DFT results

compound; symmetry; case; functional; electron effective mass m* [m_e]
ordered CuTa₀.₅Nb₀.₅O₃; R3̄; 1 + 1 superlattice; PBE; 0.57